Simulation summary

rev-vdW-DF2 run on α-cristobalite SiO2(101) surface with 4.9 single silanol groups per nm², band of the bend of CH bonded to two O (the lower in wavenumber of 2 such; one mode per cell) at the reacting site after the step O-Ru(C5H5)* + HCOOH → O-Ru(O2CH)* + CpH (earlier: RuCp2 binds at O-H and loses Cp as CpH), cell area 1.6 nm² (remark: not checked against measurements; the product may have lower forms) finished: IR intensity per cell with the field normal to the surface = 3.3 km/mol